Computed values

Q: What does DFT (r2SCAN) give for TiZr$_{3}$C$_{3}$ (space group R3m)?
A: The electronic density of states near the Fermi level (within about 0.2 eV) is 0.390 states/eV per atom.

Q: What does DFT (PBEsol) give for KIn2TiCl6 (space group R3) (-3% uniaxial strain along [1-100], other dimensions held)?
A: The electronic density of states near the Fermi level (within about 0.2 eV) is 0.682 states/eV per atom, the DOS spin polarization near E$_{F}$ is 100 % and the largest single-site spin moment (m$_{max}$) is 0.869 μB.

Task: estimate the r²SCAN+SOC result for Ti$_{4}$CoZn$_{3}$ (space group P4/mmm).
Answer: electronic density of states near the Fermi level (within about 0.2 eV) 0.694 states/eV per atom

Task: estimate the BLYP result for Cu$_{3}$AgIn$_{5}$ (space group I$\bar{4}$m2) (+3% [001]/[100] shear strain).
Answer: electronic density of states near the Fermi level (within about 0.2 eV) 0.329 states/eV per atom

Q: What does DFT (r2SCAN) give for FeCo$_{5}$Li$_{2}$ (space group I4/mmm) (uniaxially strained by -1.6% along [100])?
A: The electronic density of states near the Fermi level (within about 0.2 eV) is 0.796 states/eV per atom, the DOS spin polarization near E$_{F}$ is -71.02 % and the largest single-site spin moment (m$_{max}$) is 2.734 μB.

Q: What does r²SCAN+D3(BJ) give for Sn$_{3}$S$_{4}$SeTe (space group P3m1)?
A: The electronic density of states near the Fermi level (within about 0.2 eV) is 0.165 states/eV per atom.

Q: What does DFT-LDA give for PbLa2Se3 (space group P-3m1)?
A: The electronic density of states near the Fermi level (within about 0.2 eV) is 0.488 states/eV per atom.

Q: What does DFT-LDA give for TiMo (space group Pmmn)?
A: The electronic density of states near the Fermi level (within about 0.2 eV) is 0.991 states/eV per atom.

Task: estimate the DFT (r2SCAN) result for Fe$_{2}$Co$_{7}$ (space group P$\bar{3}$1m).
Answer: electronic density of states near the Fermi level (within about 0.2 eV) 0.615 states/eV per atom, DOS spin polarization near E$_{F}$ -61.23 % and largest single-site spin moment (m$_{max}$) 2.974 μB

Q: What does DFT-LDA give for ScHf3C2S2 (space group P3m1)?
A: The electronic density of states near the Fermi level (within about 0.2 eV) is 0.329 states/eV per atom.

Task: estimate the HSE12s result for HfFePd$_{6}$ (space group P4/mmm) (ε$_{biax}$ = -1.6% in the (001) plane).
Answer: electronic density of states near the Fermi level (within about 0.2 eV) 0.190 states/eV per atom, DOS spin polarization near E$_{F}$ -1.83 % and largest single-site spin moment (m$_{max}$) 4.080 μB

Q: What does optB86b-vdW give for BaAu$_{2}$Al$_{2}$ (space group P4/nmm) (P = 0.5 GPa)?
A: The electronic density of states near the Fermi level (within about 0.2 eV) is 0.605 states/eV per atom.

Q: What does DFT (r2SCAN) give for Ta$_{3}$HgN (space group Cmcm)?
A: The electronic density of states near the Fermi level (within about 0.2 eV) is 0.407 states/eV per atom.

Task: estimate the PBEsol+SOC result for In (space group I4/mmm).
Answer: electronic density of states near the Fermi level (within about 0.2 eV) 0.454 states/eV per atom and ⟨v$_{F}$⟩ 14.85 10⁵ m/s

Task: estimate the DFT (PBEsol) result for Ti$_{2}$Cr$_{2}$N$_{3}$ (space group I4/mmm) (+4.5% [110]/[001] shear strain).
Answer: electronic density of states near the Fermi level (within about 0.2 eV) 0.585 states/eV per atom, strain energy E$_{s}$ 8.251 meV atom⁻¹ and σ$_{shear}$ 6.229 GPa

Task: estimate the DFT (r2SCAN) result for SrPtCu4 (space group P-6m2).
Answer: electronic density of states near the Fermi level (within about 0.2 eV) 0.292 states/eV per atom

Task: estimate the hybrid DFT (HSE06) result for UNi$_{2}$P$_{2}$ (space group I4/mmm).
Answer: electronic density of states near the Fermi level (within about 0.2 eV) 0.335 states/eV per atom, DOS spin polarization near E$_{F}$ 17.89 % and largest single-site spin moment (m$_{max}$) 2.018 μB

Task: estimate the MN12-L result for Ta$_{2}$Nb$_{2}$CN$_{3}$ (space group Cm) (uniaxially strained by -1% along [100]).
Answer: electronic density of states near the Fermi level (within about 0.2 eV) 0.300 states/eV per atom

Task: estimate the SCAN+rVV10 result for SbPS (space group P4/nmm) (lattice parameters set to SbPSe values).
Answer: electronic density of states near the Fermi level (within about 0.2 eV) 0.368 states/eV per atom

Task: estimate the GFN1-xTB (tight binding) result for GeSiC (space group P$\bar{3}$m1).
Answer: electronic density of states near the Fermi level (within about 0.2 eV) 0.232 states/eV per atom

Q: What does r²SCAN+SOC give for Ti$_{4}$SnSiN$_{2}$ (space group P$\bar{6}$m2)?
A: The electronic density of states near the Fermi level (within about 0.2 eV) is 0.543 states/eV per atom.

Q: What does DFT (PBEsol) give for ZrVCu$_{2}$Ga$_{4}$ (space group P4mm) (uniaxially strained by -1.5% along [100])?
A: The electronic density of states near the Fermi level (within about 0.2 eV) is 0.537 states/eV per atom, the strain energy E$_{s}$ is 1.514 meV atom⁻¹ and the uniaxial tensile stress (negative in compression) is -2.229 GPa.

Task: estimate the DFT (r2SCAN) result for niobium diphosphide (space group P6/mmm).
Answer: electronic density of states near the Fermi level (within about 0.2 eV) 0.658 states/eV per atom and ⟨v$_{F}$⟩ 6.481 10⁵ m/s

Task: estimate the optB88-vdW result for Ir$_{3}$AgCu$_{4}$ (space group Cm).
Answer: electronic density of states near the Fermi level (within about 0.2 eV) 1.052 states/eV per atom